At the evGW0 from r2SCAN level, In<sub>2</sub>Cs<sub>2</sub>O<sub>3</sub> (R32) shows an evGW0 direct band gap of 2.89 eV.

According to evGW0 from r2SCAN, GaInSe<sub>3</sub> (R3m) has an evGW0 direct band gap of 1.64 eV.